DFT results

bare Al(111), C atom (in C6H18HfN3; bonded to 3 H and N; one of 6 alike) of the adsorbed product of the step Hf(NMe2)4 → Hf(NMe2)3* + NMe2*, coverage 0.91 per nm² / PBEsol ΔSCF on r2SCAN+rVV10 geometries (remark: not checked against measurements; the product may have lower forms; the hole is probably overscreened in this small cell; a charge-transfer final state, so the main line may lie higher) / chemical shift of the carbon 1s binding energy relative to C with 3 H and one N as neighbours in TDMAH vapour, with the surface's pre-adsorption work function added -0.66 eV
BuSH adsorbed on bare C54-TiSi2(001), undissociated, 0.64 molecules/nm² / r2SCAN+rVV10 (remark: the thin slab distorts; the surface is metastable, as it has a lower form) / substrate deformation energy E$_{def}$,sub 0.06 eV / molecular deformation energy on adsorption 0.10 eV / adsorbate-surface interaction energy E$_{int}$ at the adsorbed geometry -1.60 eV / change in nonlocal dispersion energy on adsorption -0.45 eV
adsorbed layer of H atoms on Al/Sc-terminated Al$_{3}$Sc(111), in-plane cell area 1.16 nm² / rev-vdW-DF2 (remark: not checked against measurements; the surface itself rearranges; at best metastable in rev-vdW-DF2) / average formation energy per adsorbate at a coverage of 20.7 nm⁻², relative to gas-phase H$_{2}$ -0.07 eV
Si, iron on a lattice site (Fe$_{\mathrm{Si}}$), charge -1, spin 5/2, about Td symmetry, nucleus: Si with 4 Si at 2.34 to 2.36 Å, 3.86 Å from the atom with the most spin, mean of 12 alike / PBEsol on HSE06 geometries (remark: not a gapped ground state in this method; the isotropic part lacks core polarization) / ²⁹Si Fermi contact term -4.80 MHz / axial spin-dipolar term b of the ²⁹Si A-tensor (A∥ = a$_{iso}$ + 2b) -0.81 MHz
wurtzite ZnO [P63mc], Cu on Zn's site next to interstitial H, charge 0, Cs symmetry, local vibrational mode: the 3rd highest of 4, a bend or wag of H across its bond to O / PBEsol at r2SCAN's lattice / harmonic frequency ω 762 cm-1
aqueous cleavage of the Si-O bond of Si(CH3)(OH)2-OSiH3 (a cluster model of a low-k organosilicate) by water (helped by H2PO4⁻), extra explicit waters: 3, etchant: 1 M, mechanism: associative / ωB97M-V/SMD//B3LYP-D4 (remark: this method missed its lab check) / gas-phase electronic component of the free-energy barrier at 25 °C -49.0 kJ mol⁻¹ / solvation part of ΔG$_{act}$ (continuum model, T = 25 °C) 66.8 kJ mol⁻¹ / ZPE part of the Gibbs barrier (25 °C) 8.0 kJ mol⁻¹ / thermal enthalpy part of the Gibbs energy barrier at 25 °C -1.6 kJ mol⁻¹ / contribution of the entropy of activation to ΔG‡ at 25 °C (−TΔS‡) 57.5 kJ mol⁻¹
7 at.% F-doped silica glass (SiOF) modeled as Si$_{36}$F$_{8}$O$_{68}$, one H2O molecule, at the bottleneck of one cell, in a ring of 10 Si and 10 O atoms, centered 2.37 Å from the nearest atom of the unperturbed glass, shortest contact H–F 1.80 Å / rev-vdW-DF2 on r2SCAN+rVV10 geometries (remark: not checked against measurements; the glass is a bond-switching model) / bottleneck energy of the easiest permeation path through the glass, relative to the permeant in vacuum -0.07 eV / percolation barrier for diffusion through the glass, measured from the deepest site 0.32 eV
amorphous Al$_{2}$O$_{3}$ film with Mo(110) top and bottom electrodes and 6.2 × 10¹⁴ cm⁻² of extra oxygen, O atom (bonded to 2 Al at 1.75 to 1.79 Å and 1 Mo at 2.15 Å; 2.2 Å into the amorphous Al2O3 from the electrode's outer plane) in a stack / r2SCAN ΔSCF (remark: atoms' shifts narrowly missed their lab check; one small model of the interface; the stack has a lower, rebuilt form; the oxide's binding energies are probably too high) / oxygen 1s photoelectron binding energy E$_{b}$ below the Fermi level, calibrated to one experimental reference line 531.00 eV
a-Si$_{3}$N$_{4}$ with chemisorbed WCl$_{4}$ (NH$_{2}$: 4.3 nm⁻², NH: 4.3 nm⁻², formed via N-H* + WCl$_{5}$ → N-WCl$_{4}$* + HCl), reaction WCl4* + H2 → WHCl3* + HCl, 1.16 nm² slab cell, gas phase at 10 Pa / transition-state theory on rev-vdW-DF2//r2SCAN+rVV10 (remark: not checked against measurements; its edge-sharing tetrahedra may be unusually reactive; one patch of a glass that a learned potential made; the slab has a lower form) / Arrhenius activation energy of the surface reaction starting from the adsorbed state at 250 °C 1.14 eV / log k (base 10, k in s⁻¹) for the surface reaction from the adsorbed state at 250 °C -0.5 / log10(k$_{rev}$/s⁻¹) at 250 °C 8.5 / activation energy from the local Arrhenius slope for gaseous product desorption at 250 °C 0.42 eV / log10 of the rate coefficient for desorption of the gaseous product in s⁻¹ at 250 °C 11.0 / log10 of the reactive uptake coefficient at 250 °C -14.1
alpha-quartz SiO$_{2}$, carbon–fluorine complex (C$_{\mathrm{O}}$–F$_{\mathrm{i}}$), q = -1 / DFT-r2SCAN (remark: such values missed their lab check) / O 1s XPS binding energy shift from the pristine host (initial-state approximation, one atom 3.3 Å away from the defect center) -1.32 eV / initial-state ΔE$_{B}$(O 1s), defective minus perfect crystal, for a single atom 3.4 Å from the defect centre (lower signed value of 2 site types there) -1.26 eV / initial-state O 1s core-level binding energy shift relative to the pristine crystal for an atom 3.4 Å from the defect center (higher value of 2 inequivalent site types at that distance) -1.01 eV
aqueous cleavage of the Si-O bond of Si(OH)2-O in the ring Si(OH)2O(SiH2O)2 (a cluster model of strained SiO2) by water, 3 additional explicit water molecules, pure water, associative mechanism / ωB97M-V/SMD//B3LYP-D4 (remark: this method missed its lab check) / relative Gibbs energy of the pre-reactive complex (25 °C, separated reactants as zero) 14.1 kJ mol⁻¹ / first transition-state free energy referenced to the reactants at infinite separation (silicon–oxygen bond formation, 25 °C) 47.1 kJ mol⁻¹ / Gibbs energy change from the separated reactants to the first intermediate (adduct) at 25 °C 45.3 kJ mol⁻¹ / free energy of intermediate 2 (an adduct) with respect to the isolated reactants at 25 °C 82.4 kJ mol⁻¹ / ΔG$_{PC}$ relative to isolated reactants (T = 25 °C) 8.8 kJ mol⁻¹
GaN, iron–vacancy complex (Fe$_{\mathrm{Ga}}$–V$_{\mathrm{Ga}}$), charge -2, spin 3, about C1 symmetry, nucleus: Ga with 4 N at 1.92 to 1.96 Å, 5.54 Å from the atom with the most spin / r2SCAN on HSE06 geometries (remark: the isotropic part lacks core polarization; in a test radical the isotropic part was over 25% off the all-electron value) / isotropic hyperfine parameter a(⁶⁹Ga) -17.3 MHz / axial hyperfine coupling constant b of ⁶⁹Ga (with A∥ = a + 2b) -0.10 MHz
clean AlN(10$\bar{1}$0) slab, C atom (bonded to 3 H and O) of intact adsorbed MeOH, coverage 1.08 × 10¹⁴ cm⁻² / r2SCAN ΔSCF on r2SCAN+rVV10 geometries (remark: its lab check passed, but had no case like this; at best metastable, as a reacted form is lower) / E$_{B}$(C 1s) (adsorbate-free surface E$_{vac}$ = 0, calibrated to one experimental line) 292.29 eV
isolated neutral Mg–As diatomic system, lowest-energy state found, zero impact parameter, as a function of c.m. collision energy / scalar-relativistic CCSD(T) (remark: not checked against measurements) / minimum approach distance at an energy of 1 eV 1.990 Å / minimum approach distance at an energy of 3 eV 1.807 Å / minimum approach distance at an energy of 10 eV 1.530 Å / minimum approach distance at an energy of 30 eV 1.207 Å / minimum approach distance at an energy of 100 eV 0.903 Å / minimum approach distance at an energy of 300 eV 0.685 Å
(2×2)-O/Ru(0001) (0.25 ML, hcp hollow), C atom (in C7H9; bonded to 3 H and C) of the adsorbed product of the step Ru(EtCp)2 → Ru(EtCp)* + EtCp*, coverage 0.99 × 10¹⁴ cm⁻² / RPBE ΔSCF on r2SCAN+rVV10 geometries (remark: its lab check passed, but had no case like this; the product may have lower forms; the hole is probably overscreened in this small cell) / binding energy of the C 1s photoemission line (zero at the Fermi level, calibrated using one measured line) 285.34 eV
a-TiO$_{2}$ (4.1 OH/nm²), reaction O-H* + Ru(EtCp)(NC4H4) → O-Ru(EtCp)* + pyrrole (Ru(EtCp)(NC4H4) = (ethylcyclopentadienyl)(pyrrolyl)ruthenium), 1.46 nm² slab cell, gas phase at 10 Pa / transition-state theory on rev-vdW-DF2//r2SCAN+rVV10 (remark: this method missed its lab check on sticking probabilities; one patch of a glass that a learned potential made; with estimated vibrations) / Arrhenius activation energy of the surface reaction starting from the adsorbed state at 250 °C 0.94 eV / log k (base 10, k in s⁻¹) for the surface reaction from the adsorbed state at 250 °C 4.2 / log10(k$_{rev}$/s⁻¹) at 250 °C 7.3 / log10 of the reactive uptake coefficient at 250 °C -1.2
a-Si$_{4}$O$_{5}$N$_{2}$, one NH3 molecule / transition-state theory on r2SCAN on r2SCAN+rVV10 geometries (remark: not checked against measurements; a learned potential made the glass; may hold only below about 10^-3 Pa; uncertain by an order of magnitude or more; a real film may be far more permeable; in some cells a lower path may be missing, or one of the path's saddles is unconfirmed, so the barrier may be too low) / log₁₀[P/(mol m⁻¹ s⁻¹ Pa⁻¹)] for the dilute gas at 25 °C, 5-cell median -38.2
cyclo[C(CHC)CHCHCHCH]* on Co(0001) / rev-vdW-DF2 / shortest C–Co bond length between adsorbate and surface 1.86 Å / longest C-C bond length in the adsorbate 1.47 Å
amorphous In-Zn mixed oxide with a molar In-to-Zn ratio of 1:3, Zn atom (bonded to 4 O at 1.93 to 2.07 Å), defect-free, melt-quenched sample 1 / LAK on r2SCAN geometries (remark: such values missed their lab check; a learned potential made the glass) / C_Q (e²qQ/h) of ⁶⁷Zn 12.4 MHz
amorphous InGaZnO4, O atom (bonded to 2 Ga and 1 Zn; 3.83 Å from the defect) at an O vacancy holding one H (charge +1; as H on metal; the missing O was bonded to 1 Ga and 2 Zn; nearest metals Zn at 1.8 Å, Zn at 2.6 Å, Ga at 3.5 Å, Zn at 3.6 Å and Zn at 3.6 Å) / LAK on r2SCAN geometries (remark: such values missed their lab check; a learned potential made the glass; includes a lasting rearrangement of the glass) / nuclear quadrupole coupling constant C_Q of ¹⁷O 4.76 MHz
bixbyite In$_{2}$O$_{3}$ [Ia$\bar{3}$], interstitial iron diffusion, path: the lowest for long-range travel, charge +3 / DFT-r2SCAN (remark: a rival form or path lies close; the supercell may bias an open shell's anisotropy; not checked against measurements) / energy barrier to migration with the cell volume changed hydrostatically by -1.5% 1.141 eV / energy barrier to migration with the cell volume changed hydrostatically by +1.5% 0.946 eV / minimum hopping barrier among orientations at ε = -1% under uniaxial stress σ ∥ [110] 1.017 eV / minimum hopping barrier among orientations at ε = +1% under uniaxial stress σ ∥ [110] 0.984 eV
clean NiAl(110) slab, surface Al atom (bonded to 6 Ni and 2 Al, and to Cl of the adsorbate; 0.2 Å above the adsorbate-free surface's top heavy atom; one of 2 alike) beside intact adsorbed MoO2Cl2, coverage 1.08 × 10¹⁴ cm⁻² / RPBE ΔSCF on r2SCAN+rVV10 geometries (remark: its lab check passed, but had no case like this) / Al 2p3/2 chemical shift referenced to the substrate's own Al 2p3/2 line 0.43 eV
borophosphosilicate glass (BPSG) with 3 B and 2 P atoms per 14 Si atoms (Si$_{28}$B$_{6}$P$_{4}$O$_{75}$ cell), reaction Si-O + HF → Si-F + H-O of one molecule with one Si-O bond, at one 1.61 Å bond picked for a low product, with the attacked Si bonded to 4 O, and the leaving O to 1 B and 1 Si at an angle of 130° to the bond, with the molecule beside it, before it reacts / r2SCAN+rVV10 (remark: the glass is a bond-switching model) / net charge on the attacked Si by Bader partitioning 3.25 e / Bader charge q(O) of the leaving atom -1.62 e / Bader charge on the F atom of the molecule -0.80 e / partial charge (Bader) on the transferred H 0.76 e
gaseous WCl3, name: tungsten trichloride / PBE0-D3(BJ)//ωB97X-D3(BJ) (remark: not checked against measurements; a ground state's spin is unsure) / adiabatic IE 8.22 eV
free-standing ZrO$_{2}$ slab (parent phase: tetragonal P42/nmc, orientation: (100), cation layers: 8), atomic oxygen chemisorbed as peroxide, 3 per side in each 37 Å² surface cell, axes of the 3.6 × 3.6 × 5.2 Å cell / PBEsol on r2SCAN+rVV10 geometries (remark: not checked against measurements; it may have no barrier to the lower form; only metastable) / surface energy γ (mean of both faces, relative to the crystal and free O2 at 0 K) 1.93 J m-2 / energy with respect to the bulk monoclinic (P21/c) phase and isolated O$_{2}$ at 0 K 643.0 meV per cation / abs(E$_{vac}$(top face) − E$_{vac}$(bottom face)) 0.00 eV
CF on unpassivated TiN(100), undissociated, 0.86 molecules/nm² / r2SCAN+rVV10 (remark: at best metastable, as a reacted form is lower in r2SCAN+rVV10) / shortest bond from adsorbate C to surface Ti 2.18 Å / shortest bond from adsorbate C to surface N 1.39 Å / largest change in carbon-fluorine bond length on adsorption 0.151 Å
gas-phase dissociative ionization e⁻ + SiCl3(OtBu) → SiCl2(OtBu) + Cl⁺ + 2 e⁻ / ωB97M-V//ωB97X-D3(BJ) (remark: not checked against measurements) / thermodynamic energy threshold E$_{thr}$ at 0 K 17.87 eV
Mo [Im$\bar{3}$m], molybdenum vacancy migration, diffusion of a constituent element / optB86b-vdW on r2SCAN geometries (remark: not checked against measurements) / migration energy for three-dimensional diffusion 1.18 eV
gas-phase dissociative ionization e⁻ + InMe(vinyl) → In(vinyl)⁺ + CH3 + 2 e⁻ / ωB97M-V//ωB97X-D3(BJ) (remark: not checked against measurements) / thermodynamic energy threshold E$_{thr}$ at 0 K 8.61 eV
the gas-phase reaction In(vinyl)3 → In(vinyl)2 + vinyl / a collision-limit estimate on ωB97M(2)//PBE0-D3(BJ) (remark: not checked against measurements) / log10 of the upper-bound first-order rate constant (s⁻¹) in the high-pressure limit at 200 °C -14.4 / log10 of the upper-bound first-order rate constant (s⁻¹) in the high-pressure limit at 300 °C -8.4 / log10 of the upper-bound first-order rate constant (s⁻¹) in the high-pressure limit at 400 °C -4.2
H$_{2}$SO$_{4}$-induced Si–O bond scission in Si(CH$_{3}$)$_{3}$–OSiH$_{3}$ (low-k OSG cluster model) in water, 3 extra explicit H2O, [preassociated etchant] = 1 M, direct route, no adduct / PBE0-D3(BJ)/SMD//B3LYP-D4 (remark: this method missed its lab check; the change with temperature is unreliable) / log10 of the per-bond transition state theory rate in s⁻¹ at 80 °C with 1 M preformed etchant complex -3.1 / log10 of the per-bond transition state theory rate in s⁻¹ at 160 °C with 1 M preformed etchant complex -1.6
wz-GaN:Mg,Ge with 8.33% Mg and 8.33% Ge as percentages of all cation sites, fully relaxed Ga$_{40}$Mg$_{4}$Ge$_{4}$N$_{48}$ supercell, one special quasi-random structure / DFT-HSE06 (remark: not checked against measurements) / squared thickness-mode coupling factor k_t² 1.8 %